## IrNi3La4 (space group Pm, monoclinic)
DFT (PBEsol) results
density of states N(E) averaged over approximately EF ± 0.4 eV: 1.166 states/eV per atom
Voigt–Reuss–Hill shear modulus: 9.31 GPa
polycrystalline Young's modulus (Hill): 25.84 GPa
maximum zone-centre vibrational frequency of the computational cell: 274.9 cm-1
mixing energy relative to LaIr and LaNi in the R-3m structure: -12.17 meV atom⁻¹
ν_VRH: 0.388

## Ir2NiCo9 (space group P-62m, hexagonal)
HSE06 hybrid DFT results
remark: doubtful: the run may have ended in a false, metastable or unconverged electronic or spin state
density of states N(E) averaged over approximately EF ± 0.4 eV: 0.303 states/eV per atom
DOS spin polarization near EF: -21.30 %
max. atomic spin moment ms: 2.205 μ_B
mixing energy relative to Co3Ni and Co3Ir in the P-6m2 structure: -11.87 meV atom⁻¹

## WS2 (space group R-3m, rhombohedral)
r2SCAN+D3(BJ) results
density of states N(E) averaged over approximately EF ± 0.4 eV: 0.393 states/eV per atom
maximum zone-centre vibrational frequency of the computational cell: 386.5 cm-1

## SnInCu2Pd4 (space group Cmmm, orthorhombic)
r2SCAN meta-GGA results
density of states N(E) averaged over approximately EF ± 0.4 eV: 0.312 states/eV per atom
maximum zone-centre vibrational frequency of the computational cell: 211.1 cm-1
mixing energy relative to Pd2CuIn and Pd2CuSn in the I4/mmm structure: -4.348 meV atom⁻¹